Calculations on Y$_{2}$CS (11$\bar{2}$0) in P6$_{3}$/mmc (film thickness 9.2 Å) with DFT-LDA yield an ionization energy of 3.63 eV.
With rev-vdW-DF2, we obtain for K$_{2}$PbSnAs$_{2}$ (11$\bar{2}$0) in P3m1 (film thickness 10.5 Å) an ionization energy of 3.60 eV.
Calculations on NaBaAgSnSe$_{4}$ (100) in I$\bar{4}$ (film thickness 7.4 Å) with optB88-vdW yield an ionization energy of 5.66 eV.
With optB86b-vdW, we obtain for KCdSbCl$_{6}$ (11$\bar{2}$0) in P312 (film thickness 13.7 Å) an ionization energy of 6.81 eV.
Calculations on YNbIr$_{2}$Sb$_{2}$ (010) in Pmn2$_{1}$ (film thickness 9.0 Å) with TASK yield an ionization energy of 2.82 eV.
Calculations on an atomically thin sheet of PtSSe in Cm (1-layer) with optB88-vdW (remark: doubtful) yield an ionization energy of 5.78 eV.
Calculations on BeTlBr$_{3}$ (001) in C2/m (film thickness 10.8 Å) with r2SCAN+rVV10 yield an ionization energy of 6.85 eV.
Calculations on Fr$_{2}$Na$_{3}$Br$_{5}$ (010) in C2/m (film thickness 9.3 Å) with HSE06 hybrid DFT yield an ionization energy of 6.63 eV.